Formula & Symmetry & Method & Remark & Excess enthalpy over a mechanical mixture of Pmm2 InGa₃NAs₃ and Pmm2 InAl₃NAs₃ [meV/atom] \\
\hline
Al₃As₆Ga₃In₂N₂ & No. 5 & r2SCAN meta-GGA & doubtful: it includes the strain energy of another functional's geometry & 1.885 \\